amorphous Ge22As11Si7Se60
functional: r²SCAN+rVV10
remark: a learned potential made the glass
density: 4.123 g/cm³
Young's modulus: 18.330 GPa
mean coordination: 2.677
mean bond length: 2.381 Å
formation energy: -0.198 eV/atom

glassy Ge14Te86
functional: r²SCAN+rVV10
remark: a learned potential made the glass
density: 5.532 g/cm³
Young's modulus: 19.129 GPa
mean coordination: 2.463
formation energy: 0.093 eV/atom

glassy Ge0.3Se0.3S0.4
functional: r²SCAN+rVV10
remark: a learned potential made the glass
density: 3.31 g/cm³

amorphous Zr82La18 oxynitride with 42% N
functional: r²SCAN+rVV10
remark: a learned potential made the glass
density: 5.750 g/cm³
Young's modulus: 133.057 GPa
mean coordination of the cations: 6.060
mean bond length: 2.237 Å
formation energy: -2.795 eV/atom